DFT results

| crystal | system | theory | result |
|---|---|---|---|
| gas-phase protolysis PtH(CH3)(cod) + H2 → PtH2(cod) + CH4 | cod: 1,5-cyclooctadiene | ωB97X-D3(BJ) | length of the first reactant's platinum–carbon bond undergoing reaction 2.06 Å; Pt–C Mayer bond order in the first reactant (reacting bond) 0.91; Hirshfeld charge of Pt in the first reactant 0.27 e; hydrogen-hydrogen internuclear separation in the reacting bond of the second reactant 0.76 Å; Mayer bond order of the reacting H–H bond in the second reactant 1.00 |
| transition state of the gas-phase ligand exchange PtH2(MeCp)(CH3) + AlH3 → PtH3(MeCp) + AlH2(CH3) | singlet path, step 1 of 2 | ωB97X-D3(BJ) | Pt–C distance (bond broken in the reaction) 2.12 Å; Mayer bond order for the platinum–carbon bond that undergoes cleavage in the reaction 0.74; Al–H distance (bond broken in the reaction) 1.61 Å; Mayer bond order for the aluminum–hydrogen bond that undergoes cleavage in the reaction 0.81; separation of the platinum and hydrogen atoms between which the reaction forms a bond 2.33 Å; Pt-H MBO (bond formed on reaction) 0.09 |
| intermediate of the gas-phase ligand exchange Pt(CH3)2(cod) + SiH(CH3)3 → PtH(CH3)(cod) + Si(CH3)4 | singlet, whose only reacting bonds are the old Pt-C and the new Pt-H; cod: 1,5-cyclooctadiene | ωB97X-D3(BJ) | Pt–C distance (bond broken in the reaction) 2.16 Å; Mayer bond order for the platinum–carbon bond that undergoes cleavage in the reaction 0.86; Si–H distance (bond broken in the reaction) 2.69 Å; Mayer bond order for the silicon–hydrogen bond that undergoes cleavage in the reaction 0.05; separation of the platinum and hydrogen atoms between which the reaction forms a bond 1.61 Å; Pt-H MBO (bond formed on reaction) 0.76 |
| Pt(CH3)2(CO)2 + SiF2 → Pt(SiF2CH3)(CH3)(CO)2 (insertion, gas phase) | - | ωB97X-D3(BJ) | length of the first reactant's platinum–carbon bond undergoing reaction 2.09 Å; Pt–C Mayer bond order in the first reactant (reacting bond) 0.88; Hirshfeld charge of Pt in the first reactant 0.27 e |